| crystal | space group | system | theory | remark | computed gap between the highest occupied and lowest unoccupied levels [eV] |
|---|---|---|---|---|---|
| ScLuO2 | R-3m | sulfur dopant on an oxygen site, x_S = 3.12% | HSE06 | doubtful | 0.000 |